Simulation summary

1. Pd₂HfSb (space group #123): r²SCAN nearest neighbours (Pd–Pd) 2.71 Å, nearest neighbours (Pd–Hf) 2.86 Å, nearest neighbours (Hf–Sb) 2.95 Å
2. NiPd6Cu5 (space group Cmmm): r²SCAN nearest neighbours (Ni–Pd) 2.56 Å, nearest neighbours (Pd–Cu) 2.57 Å
3. NaNiAlF₆ (space group #102): r2SCAN+U nearest neighbours (Al–F) 1.82 Å, nearest neighbours (Ni–F) 2.02 Å, nearest neighbours (Na–F) 2.15 Å
4. RaSiN₂ (space group #64): r²SCAN nearest neighbours (Si–N) 1.73 Å, nearest neighbours (Ra–N) 2.91 Å
5. Zn₃AsI₂Cl (space group #6): r2SCAN+rVV10 nearest neighbours (Zn–As) 2.36 Å, nearest neighbours (Zn–Cl) 2.50 Å, nearest neighbours (Zn–I) 2.59 Å
6. HfSe₂S (space group #11): r2SCAN+rVV10 nearest neighbours (Se–Se) 2.35 Å, nearest neighbours (Hf–S) 2.58 Å
7. ZrMn₆AlSn₅ (space group #187): r²SCAN nearest neighbours (Mn–Al) 2.66 Å, nearest neighbours (Mn–Sn) 2.70 Å, nearest neighbours (Zr–Sn) 2.98 Å
8. TaNbCS₂ (space group #156): r2SCAN+rVV10 nearest neighbours (Ta–C) 2.22 Å, nearest neighbours (Nb–C) 2.25 Å, nearest neighbours (Ta–S) 2.48 Å, nearest neighbours (Nb–S) 2.49 Å
9. La₂H₄S (space group #166): r²SCAN nearest neighbours (La–H) 2.33 Å, nearest neighbours (H–S) 3.00 Å
10. NbFe₂ (space group #227): r²SCAN nearest neighbours (Fe–Fe) 2.44 Å, nearest neighbours (Nb–Fe) 2.86 Å
11. AgAsOSe (space group #4): r²SCAN nearest neighbours (As–O) 1.79 Å, nearest neighbours (As–Se) 2.44 Å, nearest neighbours (Ag–Se) 2.57 Å
12. Ba6BiSb2At3 (space group C2/m): r2SCAN+rVV10 nearest neighbours (Ba–Sb) 3.43 Å, nearest neighbours (Ba–Bi) 3.46 Å, nearest neighbours (Ba–At) 3.77 Å
13. Ni₉Cu₂Zn (space group #123): r²SCAN nearest neighbours (Ni–Cu) 2.47 Å, nearest neighbours (Ni–Ni) 2.47 Å, nearest neighbours (Ni–Zn) 2.48 Å
14. Cs₂LiInBr₆ (space group #166): r2SCAN+rVV10 nearest neighbours (In–Br) 2.68 Å, nearest neighbours (Li–Br) 2.72 Å, nearest neighbours (Cs–Br) 3.81 Å
15. PdC₁₀N₂H₁₀Cl₂ (space group #2): r2SCAN+rVV10 nearest neighbours (H–C) 1.08 Å, nearest neighbours (N–C) 1.34 Å, nearest neighbours (N–Pd) 2.02 Å, nearest neighbours (Pd–Cl) 2.32 Å
16. Cs₂CeTe₃O₁₂ (space group #166): r²SCAN nearest neighbours (Te–O) 1.88 Å, nearest neighbours (Ce–O) 2.22 Å, nearest neighbours (Cs–O) 3.22 Å
17. Mn₃Rh (space group #71): r²SCAN nearest neighbours (Mn–Mn) 2.64 Å, nearest neighbours (Mn–Rh) 2.68 Å
18. C₅H₈BrCuF₂NO₂ (space group #11): r2SCAN+rVV10 nearest neighbours (C–Br) 1.89 Å
19. Cu₂Ag₂Au₃Zn₄ (space group #164): r²SCAN nearest neighbours (Cu–Zn) 2.57 Å, nearest neighbours (Au–Zn) 2.58 Å, nearest neighbours (Cu–Au) 2.65 Å, nearest neighbours (Ag–Zn) 2.66 Å
20. BaGeS3 (space group C2/m): r2SCAN+rVV10 nearest neighbours (Ge–S) 2.16 Å, nearest neighbours (Ba–S) 3.23 Å
21. BiCdI (space group #11): r2SCAN+rVV10 nearest neighbours (Bi–Cd) 2.81 Å, nearest neighbours (Cd–I) 2.99 Å
22. cuprosklodowskite (CuU₂Si₂O₁₀(OH)₂·6H₂O): r2SCAN+U nearest neighbours (H–O) 0.97 Å, nearest neighbours (Si–O) 1.61 Å, nearest neighbours (U–O) 1.81 Å, nearest neighbours (Cu–O) 1.95 Å
23. C10H22N2O (space group C2/c): r2SCAN+rVV10 nearest neighbours (H–O) 0.99 Å, nearest neighbours (H–N) 1.02 Å, nearest neighbours (C–H) 1.09 Å
24. Rb4NaPa3Te8 (space group R-3m): r2SCAN+rVV10 nearest neighbours (Pa–Te) 3.12 Å, nearest neighbours (Na–Te) 3.22 Å, nearest neighbours (Rb–Te) 3.58 Å
25. Au₄GaSn (space group #12): r²SCAN nearest neighbours (Au–Ga) 2.61 Å, nearest neighbours (Au–Sn) 2.78 Å
26. TiRh₂Sn₂ (space group #59): r²SCAN nearest neighbours (Rh–Sn) 2.62 Å, nearest neighbours (Ti–Rh) 2.62 Å
27. Ti12In3Sb (space group Pmmm): r²SCAN nearest neighbours (Ti–Ti) 2.60 Å, nearest neighbours (Ti–In) 2.92 Å, nearest neighbours (Ti–Sb) 2.92 Å
28. AgAu₂GaTe₄ (space group #121): r2SCAN+rVV10 nearest neighbours (Ga–Te) 2.63 Å, nearest neighbours (Au–Te) 2.69 Å, nearest neighbours (Ag–Te) 2.72 Å
29. Y₂CrMnSi₂C (space group #8): r²SCAN nearest neighbours (Cr–C) 1.90 Å, nearest neighbours (Mn–C) 1.93 Å, nearest neighbours (Mn–Si) 2.43 Å, nearest neighbours (Cr–Si) 2.44 Å, nearest neighbours (Y–C) 2.55 Å
30. Sr(IO3)2·H2O (space group C2/c): r²SCAN nearest neighbours (H–O) 0.97 Å, nearest neighbours (I–O) 1.79 Å, nearest neighbours (Sr–O) 2.52 Å
31. CaNb(BO3)2 (space group R-3): r²SCAN nearest neighbours (B–O) 1.38 Å, nearest neighbours (Nb–O) 2.06 Å, nearest neighbours (Ca–O) 2.38 Å
32. Bi7Ir3O18 (space group Cm): r²SCAN nearest neighbours (Ir–O) 1.85 Å, nearest neighbours (Bi–O) 2.10 Å